At the r²SCAN level, Ba2TaN3 (space group C2/c) shows an electronic permittivity by r2SCAN of 5.68.
According to r2SCAN+rVV10, AgIn2AsTe2 (space group I-4m2) has a density of 5.84 g/cm³, an energy above competing phases of 10 meV/atom and a cohesive energy of 3.07 eV/atom.
At the PBEsol's bands and phonons, by Fröhlich's formula level, MgAl2O4 spinel (space group Fd-3m) shows a Fröhlich coupling α of the more strongly coupled carrier of 6.6.
At the HSE06 level, Mg7CdV8O16 (space group P-1) shows a net moment of 0.0 μB/atom.
At the r2SCAN+rVV10 level, ZnAlAsSe (space group R3m) shows a flatness of the equilibrium shape of 1, a mean surface energy of the equilibrium shape of 0.776 J/m² and a sphericity of the equilibrium shape of 0.90.
According to r²SCAN, perovskite cerium scandate(1 0 0) (remark: on (100), next to Ce, O and Sc) has an energy of H2's fragments side by side in r2SCAN of -0.38 eV.
According to r²SCAN, LaCoAl4 (space group Pmma) has an energy of formation of -0.5 eV/atom.
At the r²SCAN level, KNaSmNbO5 (space group P4/nmm) shows a volume of 15 Å³/atom.